Within HISS, the Ag8Sn(001) surface in No. 139 (film 4.1 angstroms in thickness) (remark: doubtful: it includes the strain energy of another functional's geometry) is found to have a surface energy of 0.86 J/m².
CaSc2Zn9 in No. 12 was studied in r2SCAN, where its density of states within about 0.4 eV of the Fermi level equals 0.526 states/eV per atom.
A neutral Ga-on-Co antisite (GaCo) in Y2Co2Ga in No. 127 (periodic cell with 30 atoms) was studied in BEEF-vdW, where its density of states within about 0.4 eV of the Fermi level equals 0.977 states/eV per atom, its spin polarisation near the Fermi level equals -22.55 %, its net spin moment of the cell equals 4.753 μB and its largest spin moment on one atom equals 0.802 μB.
A Ba atom occupying a K lattice site (BaK) in KFeFCl2 in No. 123 (1 out of 6) was studied in WC, where its calculated widest gap near the Fermi level equals 1.636 eV and its calculated gap between filled and empty levels equals 0.000 eV.
Within EV93, the LaYO4(010) surface in No. 8 (film 4.0 angstroms in thickness) is found to have a calculated smallest direct gap of 2.563 eV.
Within AM05, MgZr6Al in No. 123 is found to have a density of states within about 0.4 eV of the Fermi level of 0.970 states/eV per atom.
Within PET-OMat-S (machine-learned potential), Ta12OsRu3 in No. 139 is found to have a shear modulus (Hill average) of 87.69 GPa, a Young's modulus (Hill average) of 232.6 GPa, a highest zone-centre vibration of the computed cell of 192.4 cm⁻¹, an energy of mixing from Ta3Ru and Ta3Os in the P4/mmm structure of -0.578 meV/atom, a Poisson's ratio (Hill average) of 0.326 and a longitudinal speed of sound in a polycrystal of 4.588 km/s.
The (100) surface of HfAgGe2 in P4/nmm (9.6 Å film) was studied in r2SCAN+SOC, where its work function equals 4.53 eV.
Within PBEsol+SOC, the Pt5NiCu6(001) surface in No. 71 (film 5.7 angstroms in thickness) is found to have a largest spin moment on one atom of 0.482 μB and a largest orbital moment on one atom, in size of 0.132 μB.
double perovskite Cs2NaInBr6 was studied in r2SCAN, where its lattice constant a equals 11.17 Å.
Within HSE06, a neutral native Na interstitial (Na_{i}) in Na4UO5 in No. 87 (periodic cell with 40 atoms) is found to have a calculated widest gap near the Fermi level of 3.330 eV, a calculated gap between filled and empty levels of 0.000 eV, a net spin moment of the cell of 1 μB and a largest spin moment on one atom of 0.216 μB.
A neutral vacant Tl site (VTl) (site 1 of 2) in Tl2BiAsTe4 in No. 10 (32-atom supercell, elemental reference states) was studied in PBEsol (remark: doubtful: the cell's symmetry or starting geometry may have kept it from a lower structure), where its defect formation energy equals 0.80 eV.
Within LDA, the Ga4Al2AsSb5(100) surface in No. 5 (film 12.8 angstroms in thickness) (remark: doubtful: it includes the strain energy of another functional's geometry) is found to have a surface energy of 0.71 J/m².
A neutral vacant Sr site (VSr) (site 3 of 3) in Sr6Sn2O in No. 14 (36-atom supercell, elemental reference states) was studied in PBEsol, where its defect formation energy equals 0.91 eV.
SnPb3Se2Te2 in Fmm2 was studied in r2SCAN, where its energy of formation equals -0.50 eV per atom.
A (100)-oriented slab of ZrAu2 (roughly 7 Å in thickness, outermost Au sites occupied by Ag) was studied in PBEsol, where its work function equals 3.91 eV.
Within HSEsol, the La2SbSe(11-20) surface in No. 166 (film 11.1 angstroms in thickness) is found to have a density of states within about 0.2 eV of the Fermi level of 0.428 states/eV per atom.
Within PBEsol, a neutral vacant La site (VLa) (next to 4 La and 12 Rh) in SrLa3Rh8 in No. 160 (periodic cell with 36 atoms) is found to have a density of states within about 0.4 eV of the Fermi level of 0.935 states/eV per atom.
The (100) surface of TaPt in Pmma (16.1 Å film) was studied in HSE06 (remark: doubtful: it includes the strain energy of another functional's geometry), where its surface energy equals 2.50 J/m².
Within TM, a neutral vacant P site (VP) (site 2 of 6) in In3GaAl2P6 in No. 6 (24-atom supercell, elemental reference states) (remark: doubtful: it includes the strain energy of another functional's geometry) is found to have a defect formation energy of 2.79 eV.
Within PET-MAD-S 1.6 (machine-learned potential), BaTeSe in No. 44 (remark: without LO-TO splitting) is found to have a top optical phonon of 160 cm⁻¹.
A Bi atom occupying a Ti lattice site (BiTi) in L12 TiCo3 (1 out of 8) was studied in PBEsol, where its density of states within about 0.4 eV of the Fermi level equals 1.268 states/eV per atom, its spin polarisation near the Fermi level equals -43.91 % and its largest spin moment on one atom equals 0.989 μB.
A Cl atom occupying a S lattice site (ClS) (next to 1 Ag, 1 Sc and 2 Sn) in ScAgSnS4 in No. 74 (1 out of 16) was studied in optB88-vdW (remark: doubtful: it includes the strain energy of another functional's geometry), where its substitution energy equals -0.87 eV.
Within PBEsol, BaSrNiMoO6 in F-43m is found to have a lattice constant a of 7.900 Å.